First-principles data

- CaGaAs (space group Cmcm): r2SCAN (remark: metallic, and in good metals electrons carry most of the heat) bulk over shear modulus 1.28, longitudinal sound speed 5.18 km/s, transverse sound speed 3.20 km/s, mean sound speed 3.53 km/s, Debye temperature 367 K, minimum lattice thermal conductivity 0.79 W/(m K)
- MgPt₂B (space group P6₂22): r2SCAN (remark: metallic, and in good metals electrons carry most of the heat) bulk over shear modulus 7.34, longitudinal sound speed 4.07 km/s, transverse sound speed 1.38 km/s, mean sound speed 1.57 km/s, Debye temperature 190 K, minimum lattice thermal conductivity 0.63 W/(m K)
- BaAu₂BiSb (space group P2₁/m): r²SCAN+rVV10 (remark: metallic, and in good metals electrons carry most of the heat) bulk over shear modulus 3.02, longitudinal sound speed 3.05 km/s, transverse sound speed 1.46 km/s, mean sound speed 1.64 km/s, Debye temperature 163 K, minimum lattice thermal conductivity 0.37 W/(m K)
- cubic CsSnI₃ (space group Pm3̄m): r²SCAN+rVV10 bulk over shear modulus 1.94, longitudinal sound speed 2.67 km/s, transverse sound speed 1.48 km/s, mean sound speed 1.65 km/s, Debye temperature 136 K, minimum lattice thermal conductivity 0.24 W/(m K)
- Fe2Mo3O12 (space group P-1): r²SCAN+U bulk over shear modulus 1.90, longitudinal sound speed 4.70 km/s, transverse sound speed 2.61 km/s, mean sound speed 2.91 km/s, Debye temperature 353 K, minimum lattice thermal conductivity 0.92 W/(m K) [experimental value: Fe2Mo3O12 (P21/c): Debye temperature 250 K (Mossbauer)]
- C₇H₅LaO₇S (space group P1̄): r²SCAN+rVV10 bulk over shear modulus 2.76, longitudinal sound speed 4.86 km/s, transverse sound speed 2.40 km/s, mean sound speed 2.69 km/s, Debye temperature 362 K, minimum lattice thermal conductivity 1.1 W/(m K)
- Cu₂AuZn₂ (space group C2/m): r2SCAN (remark: metallic, and in good metals electrons carry most of the heat) bulk over shear modulus 3.54, longitudinal sound speed 4.15 km/s, transverse sound speed 1.88 km/s, mean sound speed 2.12 km/s, Debye temperature 264 K, minimum lattice thermal conductivity 0.77 W/(m K)
- EuNi12B6 (space group R-3m): r2SCAN (remark: metallic, and in good metals electrons carry most of the heat) bulk over shear modulus 1.84, longitudinal sound speed 6.46 km/s, transverse sound speed 3.63 km/s, mean sound speed 4.04 km/s, Debye temperature 557 K, minimum lattice thermal conductivity 1.6 W/(m K)
- C₁₂H₁₀N₂O₅Pb (space group Cc): r²SCAN+rVV10 bulk over shear modulus 2.76, longitudinal sound speed 3.50 km/s, transverse sound speed 1.73 km/s, mean sound speed 1.94 km/s, Debye temperature 263 K, minimum lattice thermal conductivity 0.80 W/(m K)
- Nb₄VGe₃ (space group I4/mcm): r2SCAN (remark: metallic, and in good metals electrons carry most of the heat) bulk over shear modulus 1.72, longitudinal sound speed 6.29 km/s, transverse sound speed 3.60 km/s, mean sound speed 4.00 km/s, Debye temperature 472 K, minimum lattice thermal conductivity 1.2 W/(m K)
- Ca₃Ge₂P₄ (space group P2₁/c): r2SCAN bulk over shear modulus 1.39, longitudinal sound speed 5.99 km/s, transverse sound speed 3.63 km/s, mean sound speed 4.01 km/s, Debye temperature 422 K, minimum lattice thermal conductivity 0.92 W/(m K)
- NH₄HF₂ (space group Pmna): r²SCAN+rVV10 bulk over shear modulus 2.56, longitudinal sound speed 5.25 km/s, transverse sound speed 2.66 km/s, mean sound speed 2.98 km/s, Debye temperature 456 K, minimum lattice thermal conductivity 1.6 W/(m K)
- BaLa₄Ag₅ (space group P4/mmm): r2SCAN (remark: metallic, and in good metals electrons carry most of the heat) bulk over shear modulus 2.83, longitudinal sound speed 3.14 km/s, transverse sound speed 1.54 km/s, mean sound speed 1.73 km/s, Debye temperature 168 K, minimum lattice thermal conductivity 0.37 W/(m K)
- SrSiN₂ (space group P2₁/c): r2SCAN bulk over shear modulus 2.84, longitudinal sound speed 6.11 km/s, transverse sound speed 2.99 km/s, mean sound speed 3.36 km/s, Debye temperature 417 K, minimum lattice thermal conductivity 1.2 W/(m K)
- Sr₃ZnN (space group Pm3̄m): r²SCAN+rVV10 (remark: metallic, and in good metals electrons carry most of the heat) bulk over shear modulus 1.23, longitudinal sound speed 4.60 km/s, transverse sound speed 2.88 km/s, mean sound speed 3.17 km/s, Debye temperature 309 K, minimum lattice thermal conductivity 0.62 W/(m K)
- InSn₂S₄ (space group Cmmm): r2SCAN (remark: metallic, and in good metals electrons carry most of the heat) bulk over shear modulus 1.98, longitudinal sound speed 4.35 km/s, transverse sound speed 2.39 km/s, mean sound speed 2.67 km/s, Debye temperature 274 K, minimum lattice thermal conductivity 0.61 W/(m K)
- Zr5Al3N (space group P63/mcm): r2SCAN (remark: metallic, and in good metals electrons carry most of the heat) bulk over shear modulus 1.57, longitudinal sound speed 6.34 km/s, transverse sound speed 3.72 km/s, mean sound speed 4.12 km/s, Debye temperature 465 K, minimum lattice thermal conductivity 1.1 W/(m K)
- C₂₁H₃₀CuF₆Sb (space group R3): r²SCAN+rVV10 bulk over shear modulus 2.85, longitudinal sound speed 3.25 km/s, transverse sound speed 1.59 km/s, mean sound speed 1.78 km/s, Debye temperature 261 K, minimum lattice thermal conductivity 0.87 W/(m K)
- La6PSe2S3 (space group C2/m): r²SCAN+rVV10 (remark: metallic, and in good metals electrons carry most of the heat) bulk over shear modulus 1.90, longitudinal sound speed 4.88 km/s, transverse sound speed 2.72 km/s, mean sound speed 3.03 km/s, Debye temperature 302 K, minimum lattice thermal conductivity 0.65 W/(m K)
- EuRh₃B₂ (space group P6/mmm): r2SCAN (remark: metallic, and in good metals electrons carry most of the heat) bulk over shear modulus 1.92, longitudinal sound speed 5.91 km/s, transverse sound speed 3.27 km/s, mean sound speed 3.65 km/s, Debye temperature 458 K, minimum lattice thermal conductivity 1.2 W/(m K)
- Sc₂SbSe (space group Pnma): r2SCAN (remark: metallic, and in good metals electrons carry most of the heat) bulk over shear modulus 1.62, longitudinal sound speed 5.20 km/s, transverse sound speed 3.03 km/s, mean sound speed 3.36 km/s, Debye temperature 349 K, minimum lattice thermal conductivity 0.77 W/(m K)
- Y₃Mg₃Pt₂Ga (space group P6̄2m): r2SCAN (remark: metallic, and in good metals electrons carry most of the heat) bulk over shear modulus 4.56, longitudinal sound speed 3.80 km/s, transverse sound speed 1.56 km/s, mean sound speed 1.77 km/s, Debye temperature 189 K, minimum lattice thermal conductivity 0.50 W/(m K)
- CaLu2O4 (space group Fd-3m): r2SCAN bulk over shear modulus 2.51, longitudinal sound speed 5.26 km/s, transverse sound speed 2.68 km/s, mean sound speed 3.00 km/s, Debye temperature 363 K, minimum lattice thermal conductivity 0.97 W/(m K)
- RbCeSe₂ (space group R3̄m): r²SCAN+rVV10 bulk over shear modulus 1.70, longitudinal sound speed 3.69 km/s, transverse sound speed 2.12 km/s, mean sound speed 2.35 km/s, Debye temperature 218 K, minimum lattice thermal conductivity 0.43 W/(m K)
- Co₅Si (space group C2/m): r2SCAN (remark: metallic, and in good metals electrons carry most of the heat) bulk over shear modulus 2.10, longitudinal sound speed 6.51 km/s, transverse sound speed 3.51 km/s, mean sound speed 3.92 km/s, Debye temperature 528 K, minimum lattice thermal conductivity 1.5 W/(m K)
- Sc₆IrZn₅ (space group Cmmm): r2SCAN (remark: metallic, and in good metals electrons carry most of the heat) bulk over shear modulus 1.73, longitudinal sound speed 5.22 km/s, transverse sound speed 2.98 km/s, mean sound speed 3.31 km/s, Debye temperature 376 K, minimum lattice thermal conductivity 0.90 W/(m K)
- Ba₃SrRu₂O₉ (space group C2/c): r2SCAN bulk over shear modulus 2.99, longitudinal sound speed 4.78 km/s, transverse sound speed 2.30 km/s, mean sound speed 2.58 km/s, Debye temperature 308 K, minimum lattice thermal conductivity 0.84 W/(m K)
- Li₂MnBr₄ (space group Cmmm): r²SCAN+U bulk over shear modulus 1.65, longitudinal sound speed 3.25 km/s, transverse sound speed 1.88 km/s, mean sound speed 2.09 km/s, Debye temperature 215 K, minimum lattice thermal conductivity 0.47 W/(m K)
- Ag2BeSnS4 (space group I-4): r2SCAN bulk over shear modulus 3.29, longitudinal sound speed 4.49 km/s, transverse sound speed 2.09 km/s, mean sound speed 2.35 km/s, Debye temperature 253 K, minimum lattice thermal conductivity 0.63 W/(m K)
- TaPd₃Zn₂ (space group P4/mmm): r2SCAN (remark: metallic, and in good metals electrons carry most of the heat) bulk over shear modulus 2.59, longitudinal sound speed 4.77 km/s, transverse sound speed 2.41 km/s, mean sound speed 2.70 km/s, Debye temperature 329 K, minimum lattice thermal conductivity 0.89 W/(m K)
- Cs3RhCl6 (space group C2/m): r²SCAN+rVV10 bulk over shear modulus 3.56, longitudinal sound speed 2.77 km/s, transverse sound speed 1.25 km/s, mean sound speed 1.41 km/s, Debye temperature 131 K, minimum lattice thermal conductivity 0.29 W/(m K)
- Mg14CuAl (space group P-6m2): r2SCAN (remark: metallic, and in good metals electrons carry most of the heat) bulk over shear modulus 1.76, longitudinal sound speed 6.05 km/s, transverse sound speed 3.44 km/s, mean sound speed 3.83 km/s, Debye temperature 413 K, minimum lattice thermal conductivity 0.95 W/(m K)